Simulation summary

[AMSET without the carriers' screening of phonons (r2SCAN's bands fitted to HSE06's, with spin-orbit coupling)] Sn2P2Se6 (#14), temperature: 600, bands: hse06, carriers: electrons, doping: 19: AMSET thermopower at n = 10¹⁹ cm⁻³ and T = 600 K = -396 μV K⁻¹, n-type PF_max at 600 K calculated with AMSET = 7.8 μW/(cm K²), maximum n-type power factor along the best axis at 600 K (AMSET) = 15.9 μW/(cm K²), n-type power factor anisotropy at 600 K (AMSET, best-axis peak over worst-axis value at the same doping) = 5.2, zT_max (n-type, 600 K, assumed κ_lat) = 0.37
[AMSET without the carriers' screening of phonons (r2SCAN's bands fitted to HSE06's, with spin-orbit coupling)] CdGaSbTe (#160): AMSET thermopower at n = 10¹⁹ cm⁻³ and T = 600 K = -96 μV K⁻¹, Fröhlich scattering rate for electrons in the pristine material at 600 K = 15.0 per ps, relative contribution of polar optical phonons to electron scattering in the pure crystal at 600 K = 88 %
[AMSET without the carriers' screening of phonons (r2SCAN's bands fitted to HSE06's, with spin-orbit coupling)] CuCdAlTe3 (#20), temperature: 600, bands: hse06, carriers: electrons, doping: 19: AMSET thermopower at n = 10¹⁹ cm⁻³ and T = 600 K = -153 μV K⁻¹, maximum n-type power factor along the best axis at 600 K (AMSET) = 7.0 μW/(cm K²), n-type power factor anisotropy at 600 K (AMSET, best-axis peak over worst-axis value at the same doping) = 1.2
[AMSET without the carriers' screening of phonons (r2SCAN's bands fitted to HSE06's, with spin-orbit coupling)] SrNb8O14 (Pbam), temperature: 600, bands: hse06, carriers: electrons, doping: 19: AMSET thermopower at n = 10¹⁹ cm⁻³ and T = 600 K = -393 μV K⁻¹, n-type PF_max at 600 K calculated with AMSET = 4.6 μW/(cm K²), maximum n-type power factor along the best axis at 600 K (AMSET) = 10.6 μW/(cm K²), n-type power factor anisotropy at 600 K (AMSET, best-axis peak over worst-axis value at the same doping) = 8.2, zT_max (n-type, 600 K, assumed κ_lat) = 0.23
[AMSET without the carriers' screening of phonons (r2SCAN's bands fitted to HSE06's, with spin-orbit coupling)] Mg2ZnS3 (Cmc21), temperature: 600, bands: hse06, carriers: electrons, doping: 19: AMSET thermopower at n = 10¹⁹ cm⁻³ and T = 600 K = -210 μV K⁻¹, n-type PF_max at 600 K calculated with AMSET = 2.9 μW/(cm K²), maximum n-type power factor along the best axis at 600 K (AMSET) = 3.1 μW/(cm K²), n-type power factor anisotropy at 600 K (AMSET, best-axis peak over worst-axis value at the same doping) = 1.1, zT_max (n-type, 600 K, assumed κ_lat) = 0.15
[AMSET without the carriers' screening of phonons (r2SCAN's bands fitted to HSE06's, without spin-orbit coupling)] Sr2Bi2Te5 (#164), temperature: 600, bands: hse06, carriers: electrons, doping: 19: AMSET thermopower at n = 10¹⁹ cm⁻³ and T = 600 K = -210 μV K⁻¹, n-type PF_max at 600 K calculated with AMSET = 2.3 μW/(cm K²), maximum n-type power factor along the best axis at 600 K (AMSET) = 3.1 μW/(cm K²), n-type power factor anisotropy at 600 K (AMSET, best-axis peak over worst-axis value at the same doping) = 5.6, zT_max (n-type, 600 K, assumed κ_lat) = 0.13